DFT results

We ran HSEsol on the (100) surface of CaCu2Zn2 [I4/mmm] (8.2 Å film) (remark: doubtful: it includes the strain energy of another functional's geometry) and found that its surface formation energy is 1.0 J m⁻².

When a (010) slab of WLa$_2$N$_4$ [Fddd] (t$_{film}$ = 13.3 Å) is calculated with r2SCAN+SOC (remark: doubtful: it includes the strain energy of another functional's geometry), the surface formation energy is 1.4 J m⁻².

When a (101) slab of PbCa [P4/mmm] (t$_{film}$ = 11.2 Å) is calculated with HSE06 (remark: doubtful: it includes the strain energy of another functional's geometry), the surface formation energy is 0.5 J m⁻².

When a (001) slab of alpha-Np (t$_{film}$ = 8.3 Å) is calculated with HSE06 (remark: doubtful: it includes the strain energy of another functional's geometry), the surface formation energy is 2.2 J m⁻².

When the (101) surface of TiV5Mn4 [P4/mmm] (11.2 Å film) is calculated with PET-OMat-S (machine-learned potential), the surface formation energy is 2.9 J m⁻².

When a (100) slab of Ga$_2$NiRhLa [P4/nmm] (t$_{film}$ = 4.3 Å) is calculated with GGA-PBEsol, the surface formation energy is 1.3 J m⁻².

We ran r²SCAN on a (110) slab of Fe$_5$Si [P4/mmm] (t$_{film}$ = 7.9 Å) and found that its surface formation energy is 2.1 J m⁻².

We ran r2SCAN+SOC on a (110) slab of Pd$_2$LaGeSb [P4/nmm] (t$_{film}$ = 6.7 Å) (remark: doubtful: it includes the strain energy of another functional's geometry) and found that its surface formation energy is 1.1 J m⁻².